AgAl4 (R-3m) / DFT (LDA) / volume: 16 Å³ per atom
intermetallic Nb2Al (I4/mmm) / OFR2 / volume: 17 Å³ per atom
intermetallic MgSn5 (P-62m) / PBEsol+SOC / volume: 25 Å³ per atom
LiBiSSe (R3m) / PET-OMAD-S (machine-learned potential) / volume: 22 Å³ per atom